| crystal | space group | system | functional | remark | result |
|---|---|---|---|---|---|
| tetragonal BaAgAl3 | I4mm | V_Al× (4-fold site), cell size N_atoms = 25 | HSE06 | - | density of states within about 0.4 eV of the Fermi level 0.341 states/eV per atom |
| monoclinic TaNbNi2Al4 | Cm | (010) surface, film 9.4 angstroms in thickness | r2SCAN+rVV10 | - | surface energy 2.2 J/m2 |
| orthorhombic BaSr5TiO8 | Immm | far configuration | CAM-B3LYP | doubtful: it includes the strain energy of another functional's geometry | interaction energy of the pair (negative for attraction) -0.059 eV |
| orthorhombic SrGaSb | Pnma | - | HSE06 | - | density of states within about 0.4 eV of the Fermi level 0.106 states/eV per atom |
| tetragonal Mg2Sc3Ag | P4/mmm | Li_Ag, dopant: Li, 11.1% | r2SCAN+rVV10 | - | density of states within about 0.4 eV of the Fermi level 0.935 states/eV per atom |
| Al5NP3As | Imm2 | (100) surface, 5.6 Å film | PET-OMat-S (machine-learned potential) | - | surface energy 0.9 J/m2 |
| trigonal Nb2CuCS2 | P3m1 | (11-20) surface, film 6.6 angstroms in thickness | PBEsol | - | surface energy 1.5 J/m2 |
| rhombohedral Pd6Ag2Cu3 | R-3m | - | PBEsol | - | elastic constant C33 290.3 GPa; elastic constant C44 51.53 GPa; Poisson's ratio (Hill average) 0.346 |
| monoclinic Al5GaP4As2 | Cm | - | HSE06 | - | volume 21 Å³/atom |
| Nb2W5 | R-3m | - | PBEsol | - | density of states within about 0.2 eV of the Fermi level 0.412 states/eV per atom |
| trigonal Ba3NbTi2O9 | P-3m1 | Nb_Ba× (site 1 of 2), cell size N_atoms = 30 | PBEsol | - | density of states within about 0.4 eV of the Fermi level 0.311 states/eV per atom |
| orthorhombic Co7Ni | Immm | - | SevenNet-l3i5 (machine-learned potential) | - | volume 11 Å³/atom |
| BeZn7Te8 | Amm2 | Hg substituting for Zn (site 1 of 4), 1 in 14 | PET-MAD-S 1.6 (machine-learned potential) | - | substitution energy 0.9 eV |
| monoclinic Ga2Al2P3As | C2 | V_Al×, cell size N_atoms = 32 | PBEsol | - | mean outward shift of the defect site's first shell of neighbours -0.158 Å; largest shift of a host atom 0.315 Å |
| trigonal Mo3MnGa2C2 | P3m1 | - | SOGGA | - | net magnetic moment 0.2 μB/atom |
| Y2Ni2Cu3 | C2/m | (100) surface, 13.2 Å film | BEEF-vdW | - | computed band gap 0.0 eV |
| orthorhombic HfNbTi2O8 | Pmm2 | V_Ti× (site 2 of 2), 24-atom cell, μi = μi(pure element) | PBEsol | - | formation energy 9.5 eV |
| trigonal ordered Sn0.25Si0.75 | P3m1 | V_Sn× (site 1 of 3), cell size N_atoms = 36 | r2SCAN | - | mean outward shift of the defect site's first shell of neighbours -0.536 Å; largest shift of a host atom 0.674 Å |
| hexagonal Ir5Co | P-62m | - | r2SCAN | not the ground state | density of states within about 0.2 eV of the Fermi level 1.066 states/eV per atom; spin polarisation near the Fermi level 7.87 %; largest spin moment on one atom 2.029 μB |
| monoclinic Hf6TiC5N2 | Cm | V_N× (next to 6 Hf), 42-atom cell, μi = μi(pure element) | r2SCAN+SOC | doubtful: it includes the strain energy of another functional's geometry | formation energy 3.5 eV |
| KLaYMnO5 | Imm2 | - | r2SCAN+rVV10 | - | volume 14 Å³/atom |
| rhombohedral AuCrTe2 | R-3m | - | r2SCAN | - | density of states within about 0.2 eV of the Fermi level 0.093 states/eV per atom; spin polarisation near the Fermi level 85.52 %; largest spin moment on one atom 3.251 μB |
| rhombohedral BaTiO3 | - | Pt_Ti, 1 of 9 replaced | r2SCAN | - | lattice constant a 5.673 Å; lattice constant c 6.968 Å; mean distance from the doped site to its 6 nearest neighbours 2.038 Å; change in volume per atom -0.618 % |
| tetragonal Ta5Mo4Pt | P4/mmm | (110) surface, film 9.1 angstroms in thickness | r2SCAN | - | surface energy 2.7 J/m2 |